Calculated properties

[rev-vdW-DF2] Ga in place of one Si atom 4.4 Å below the Si-terminated tetragonal WSi2(112) surface: h_Ga above the clean-surface top atomic plane = -4.38 Å, Δr(Ga) relative to the lattice site = 0.04 Å, r(Ga–nearest Si) = 2.62 Å, r(Ga–nearest W) = 2.64 Å, net charge on gallium (Bader partitioning) = 0.12 e, maximum host-atom displacement = 0.24 Å
[rev-vdW-DF2] Ga substituting for one Ru atom at a depth of 1.3 Å in Al-terminated RuAl(100): h_Ga above the clean-surface top atomic plane = -1.55 Å, Δr(Ga) relative to the lattice site = 0.29 Å, r(Ga–nearest Al) = 2.62 Å, r(Ga–nearest Ru) = 2.65 Å, net charge on gallium (Bader partitioning) = -0.50 e, maximum host-atom displacement = 0.18 Å